First-principles data

Crystal; Symmetry; System; Theory; Result
Ge1 Li2 Pb1 S3 Se1; Cm; (010) facet, 13.8 Å slab; PBEsol; "mean distance to the nearest neighbour 2.369 Å; distance between the film's outermost nuclei 12.68 Å; shortest distance between two atoms 2.205 Å"
Mg2 Pb1 S3; P-3m1; (11-20) facet, 5.7 Å slab; HSE06; theoretical smallest direct gap 0.874 eV
C6 Ge6 Si1 Sn3; Pm; -; r²SCAN; formation energy 0.57 eV per atom
γ-H4NBr; P4/nmm; sheet, 1 monolayer; PET-OMat-S+D3(BJ) (machine-learned potential); cleavage energy 0.28 J/m²